LAK on r²SCAN geometries predicts that an O atom (bonded to 2 In and 1 Ga; 3.90 Å from the defect) at an O vacancy (charge +2; the missing O was bonded to 3 In; nearest metals In at 2.4 Å, In at 2.6 Å, In at 2.9 Å, Zn at 3.1 Å and In at 4.0 Å) in low-density amorphous structure of InGaZnO4 at 4.75 grams per cubic centimetre (remark: such values missed their lab check; a learned potential made the glass) has an oxygen-17 quadrupolar coupling C_Q of 3.74 MHz.
LAK on r²SCAN geometries gives an O atom (bonded to 2 In and 1 Ga at 1.85 to 2.14 Å) in amorphous InGaZnO_x (In/Ga/Zn molar ratio 4/2/3) (defect-free, quenched sample 5) (remark: such values missed their lab check; a learned potential made the glass) an oxygen-17 quadrupolar coupling C_Q of 4.55 MHz.
HSE06 on r²SCAN geometries predicts that an O atom (bonded to 3 In; 3.23 Å from the defect) at an O vacancy holding one H (charge +1; as H on metal; the missing O was bonded to 2 In, 1 Ga and 1 Zn; nearest metals Zn at 1.9 Å, In at 2.2 Å, Ga at 2.4 Å, In at 2.6 Å and Zn at 3.1 Å) in amorphous InGaZnO_x (In/Ga/Zn molar ratio 2/1/2) (remark: such values missed their lab check; a learned potential made the glass) has an oxygen-17 quadrupolar coupling C_Q of 5.49 MHz.
HSE06 on r²SCAN geometries gives an O atom (bonded to 1 In, 1 Ga and 2 Zn at 1.88 to 2.12 Å) in amorphous InGaZnO_x (In/Ga/Zn molar ratio 1/1/2) (defect-free, quenched sample 2) (remark: such values missed their lab check; a learned potential made the glass) an oxygen-17 quadrupolar coupling C_Q of -2.71 MHz.
HSE06 on r²SCAN geometries predicts that an O atom (bonded to 2 Ga and 1 Zn; 2.47 Å from the defect) at an O vacancy (charge +2; the missing O was bonded to 1 In and 3 Ga; nearest metals Ga at 2.2 Å, In at 2.3 Å, Ga at 2.5 Å, Ga at 2.6 Å and Ga at 3.0 Å) in amorphous In-Ga-Zn oxide (In:Ga:Zn = 1:3:2) (remark: such values missed their lab check; a learned potential made the glass) has an oxygen-17 quadrupolar coupling C_Q of -5.99 MHz.
DFT-r2SCAN predicts that an O atom (bonded to 2 In, 1 Ga and 1 Zn; 3.21 Å from the defect) at an O vacancy holding one H (charge +1; as H on metal; the missing O was bonded to 2 In and 2 Zn; nearest metals Zn at 1.8 Å, In at 2.2 Å, Zn at 2.6 Å, In at 3.1 Å and Ga at 3.1 Å) in amorphous InGaZnO_x (In/Ga/Zn molar ratio 3/1/1) (remark: such values missed their lab check; a learned potential made the glass) has an oxygen-17 quadrupolar coupling C_Q of 2.93 MHz and an EFG asymmetry parameter η of 0.03.
HSE06 on r²SCAN geometries gives an O atom (bonded to 2 In and 1 Ga at 1.94 to 2.03 Å) in amorphous In-Ga oxide (In:Ga = 1:1) (defect-free, quenched sample 3) (remark: such values missed their lab check; a learned potential made the glass) an oxygen-17 quadrupolar coupling C_Q of 5.88 MHz.
LAK on r²SCAN geometries predicts that an O atom (bonded to 3 In and 1 Zn at 2.07 to 2.25 Å) in amorphous InGaZnO_x (In/Ga/Zn molar ratio 3/2/1) (defect-free, quenched sample 2) (remark: such values missed their lab check; a learned potential made the glass) has an oxygen-17 quadrupolar coupling C_Q of -2.28 MHz.